Simulation summary

ordered Zr0.5Ti0.5Si0.5Ge0.5(0 1 0) (space group P21/m), 7.4 Å thick film by DFT-PBEsol -> average nearest-neighbor distance 2.541 Å, distance between the top and bottom atomic planes of the slab 5.880 Å, shortest interatomic distance d_min 2.381 Å
CdZn4STe4 (space group Imm2), (100) surface, 8.7 Å film by DFT-PBE -> average nearest-neighbor distance 2.529 Å, distance between the top and bottom atomic planes of the slab 7.184 Å, shortest interatomic distance d_min 2.288 Å
ordered Sb2S1.5Te1.5 (space group Cm), atomically thin sheet, thickness of 2 layers by PBE+D3(BJ) -> average nearest-neighbor distance 2.803 Å, thickness d from the bottommost to the topmost atom 16.96 Å, average spacing between adjacent layers 9.701 Å
ZrTe2 (space group P-3m1), atomically thin sheet, thickness of 5 layers by PBE+D3(BJ) -> average nearest-neighbor distance 2.889 Å, thickness d from the bottommost to the topmost atom 29.90 Å, average spacing between adjacent layers 6.558 Å
CsNiCl3(11-20) (space group P63/mmc), 14.2 Å thick film by DFT-PBEsol -> average nearest-neighbor distance 2.567 Å, distance between the top and bottom atomic planes of the slab 13.66 Å, shortest interatomic distance d_min 2.311 Å
NiCu, film, in (101) orientation,, slab thickness ca. 8 Å, Miller indices {111} in the underlying cubic lattice, Al substitution at the outermost Cu positions by DFT (LDA) -> average nearest-neighbor distance 2.429 Å, thickness d from the bottommost to the topmost atom 6.243 Å, nearest-neighbour distance from a substitution site to the rest of the slab 2.460 Å
ordered BaSi1.5Ge0.5(0 1 0) (space group Imm2), 9.4 Å thick film by DFT-PBEsol -> average nearest-neighbor distance 2.661 Å, distance between the top and bottom atomic planes of the slab 7.191 Å, shortest interatomic distance d_min 2.325 Å
NbW(0 1 0) (space group Cmme), 6.9 Å thick film by DFT-PBE -> average nearest-neighbor distance 2.755 Å, distance between the top and bottom atomic planes of the slab 4.617 Å, shortest interatomic distance d_min 2.707 Å
TiPtSi2(0 1 0) (space group Pmn21), 11.3 Å thick film by DFT-PBE -> average nearest-neighbor distance 2.514 Å, distance between the top and bottom atomic planes of the slab 9.982 Å, shortest interatomic distance d_min 2.401 Å
ordered HfTaS2Te0.5Se1.5, atomically thin sheet by DFT-PBE -> average nearest-neighbor distance 2.559 Å, thickness d from the bottommost to the topmost atom 3.590 Å, unit-cell parameter a 7.159 Å, lattice parameter b 12.44 Å, average distance between Se and its 3 nearest neighbours 2.642 Å, average distance between Te and its 3 nearest neighbours 2.847 Å
ordered In0.4Ga0.6As(11-20) (space group R3m), 4.1 Å thick film by DFT-PBEsol -> average nearest-neighbor distance 2.458 Å, distance between the top and bottom atomic planes of the slab 2.896 Å, shortest interatomic distance d_min 2.396 Å
KAuCl4 (space group I4/mcm), (100) surface, 10.6 Å film by DFT (LDA) -> average nearest-neighbor distance 2.415 Å, distance between the top and bottom atomic planes of the slab 9.379 Å, shortest interatomic distance d_min 2.281 Å